Simulation summary

Within HISS, a stack of HfO2/SiO2 on Si(001) (model 2) (interface 1, the upper (001) face of Si against SiO2) (remark: one small model of the interface; the same calculation in HSE06 missed its lab check) is found to have a VBO (VBM of Si minus VBM of amorphous SiO₂) of 4.47 eV and an electron barrier height from the Si CBM to the amorphous SiO₂ CBM of 2.67 eV.
a stack of amorphous HfO2 on amorphous SiO2 (model 2) (interface 1) was studied in hybrid DFT (HSE06) (remark: one small model of the interface; this method missed its lab check), where its valence band offset, EV(a-HfO₂) − EV(a-SiO₂) equals 0.91 eV and its E_CBM(a-SiO₂) − E_CBM(a-HfO₂) equals 1.01 eV.
Within HSE06 on r2SCAN+rVV10 geometries, a MoS₂ monolayer on a polar CuInP₂Se₆ monolayer (2×2 on 1×1 cells, the polar layer strained to fit, the polar layer's dipole towards MoS2, which lies on its side with the Cu) (remark: not checked against measurements) is found to have an E_VBM(MoS₂) − E_VBM(polar layer) of -0.357 eV, a valence band maximum of MoS₂ relative to the vacuum level below the polar layer of -6.699 eV, an E_CBM(MoS₂) − E_CBM(polar layer) of -0.394 eV and a lowest conduction-band energy of MoS₂ referred to the vacuum on the polar-layer side of the heterostructure of -4.546 eV.
a stack of SiO2 on the polar faces of 4H-SiC (interface 1, the Si face, (0001), of 4H-SiC against SiO2) was studied in HISS (remark: one small model of the interface; the same calculation in HSE06 missed its lab check), where its valence band offset (VBM of 4H-SiC less that of amorphous SiO2) equals 2.56 eV and its conduction band offset (CBM of amorphous SiO2 less that of 4H-SiC) equals 2.30 eV.
Within DFT (r2SCAN), a stack of amorphous HfO2 on amorphous Al2O3 (interface 2) (remark: one small model of the interface; the same calculation in HSE06 missed its lab check) is found to have a valence band offset, EV(a-HfO₂) − EV(a-Al₂O₃) of -0.34 eV and an E_CBM(a-Al₂O₃) − E_CBM(a-HfO₂) of 0.27 eV.
a WS₂ monolayer on a polar CuGaP₂Se₆ monolayer (2×2 on 1×1 cells, the polar layer strained to fit, the polar layer's dipole towards WS2, which lies on its side with the Cu) was studied in optB86b-vdW (remark: not checked against measurements), where its E_VBM(WS₂) − E_VBM(polar layer) equals -0.285 eV, its valence band maximum of WS₂ relative to the vacuum level below the polar layer equals -6.135 eV, its E_CBM(WS₂) − E_CBM(polar layer) equals 0.648 eV and its lowest conduction-band energy of WS₂ referred to the vacuum on the polar-layer side of the heterostructure equals -4.234 eV.
Within TASK, a stack of SiO2 on Si(110) (model 2) (interface 2) (remark: one small model of the interface; the same calculation in HSE06 missed its lab check) is found to have a VBO (VBM of Si minus VBM of amorphous SiO₂) of 3.55 eV and an electron barrier height from the Si CBM to the amorphous SiO₂ CBM of 3.95 eV.
Within DFT (r2SCAN), a stack of HfO2/SiO2 on Si0.5Ge0.5(001) strained to Si (interface 1, the upper (001) face of Si0.5Ge0.5 against SiO2) (remark: one small model of the interface; the alloy is an ordered stand-in; the same calculation in HSE06 missed its lab check) is found to have a VBO, Si₀.₅Ge₀.₅ relative to a-SiO₂, Ev(Si₀.₅Ge₀.₅) − Ev(a-SiO₂) of 3.86 eV and a conduction band offset (CBO) of amorphous SiO₂ relative to Si₀.₅Ge₀.₅, positive if the amorphous SiO₂ CBM is higher of 2.08 eV.
Within rev-vdW-DF2 with spin-orbit coupling, monolayer ZrS2 on a polar monolayer of α-In2Se3-type Ga2Se3 (1×1 on 1×1 cells, the polar layer strained to fit, the polar layer's dipole towards ZrS2, which lies on its fourfold side) (remark: not checked against measurements; rough, as the gap is nearly or fully closed) is found to have an E_VBM(ZrS₂) − E_VBM(polar layer) of -1.088 eV, a valence band maximum of ZrS₂ relative to the vacuum level below the polar layer of -6.901 eV, an E_CBM(ZrS₂) − E_CBM(polar layer) of -0.951 eV and a lowest conduction-band energy of ZrS₂ referred to the vacuum on the polar-layer side of the heterostructure of -5.866 eV.
Within TASK, amorphous HfO₂ on amorphous InGa₃Zn₂O₈ (interface 2) (remark: one small model of the interface; the same calculation in HSE06 missed its lab check) is found to have a valence band offset, EV(a-InGa₃Zn₂O₈) − EV(a-HfO₂) of 0.09 eV and an E_CBM(a-HfO₂) − E_CBM(a-InGa₃Zn₂O₈) of 2.51 eV.
Within HSE06+D3(BJ), a stack of amorphous HfO2 on monolayer WSe2 (interface 1) (remark: one small model of the interface; this method missed its lab check) is found to have a valence band offset (VBM of monolayer WSe2 less that of amorphous HfO2) of 2.36 eV and a conduction band offset (CBM of amorphous HfO2 less that of monolayer WSe2) of 1.44 eV.
a stack of Si3N4 on Si(111) (interface 1) was studied in HISS (remark: one small model of the interface; the same calculation in HSE06 missed its lab check), where its VBO (VBM of Si minus VBM of amorphous Si₃N₄) equals 1.78 eV and its electron barrier height from the Si CBM to the amorphous Si₃N₄ CBM equals 2.09 eV.
Within rev-vdW-DF2, monolayer ZrSe2 on a polar monolayer of α-In2Se3-type Ga2Se3 (1×1 on 1×1 cells, the polar layer strained to fit, the polar layer's dipole towards ZrSe2, which lies on its fourfold side) (remark: not checked against measurements; rough, as the gap is nearly or fully closed) is found to have an E_VBM(ZrSe₂) − E_VBM(polar layer) of -0.403 eV, a valence band maximum of ZrSe₂ relative to the vacuum level below the polar layer of -6.500 eV and a lowest conduction-band energy of ZrSe₂ referred to the vacuum on the polar-layer side of the heterostructure of -6.098 eV.
a stack of GeO2 on Ge(001) (model 2) (interface 1) was studied in HISS (remark: one small model of the interface; the same calculation in HSE06 missed its lab check), where its VBO (VBM of Ge minus VBM of amorphous GeO₂) equals 3.71 eV and its electron barrier height from the Ge CBM to the amorphous GeO₂ CBM equals 1.64 eV.
a stack of Al2O3 on 4H-SiC(0001) (interface 2, the C face, (000-1), of 4H-SiC against Al2O3) was studied in HISS (remark: one small model of the interface; the same calculation in HSE06 missed its lab check), where its valence band offset (VBM of 4H-SiC less that of amorphous Al2O3) equals 2.78 eV and its conduction band offset (CBM of amorphous Al2O3 less that of 4H-SiC) equals 0.06 eV.
Within hybrid DFT (HSE06), a stack of amorphous Al2O3 on amorphous InGaZnO4 (interface 2) (remark: one small model of the interface; this method missed its lab check) is found to have a valence band offset, EV(a-InGaZnO₄) − EV(a-Al₂O₃) of -0.13 eV and an E_CBM(a-Al₂O₃) − E_CBM(a-InGaZnO₄) of 2.95 eV.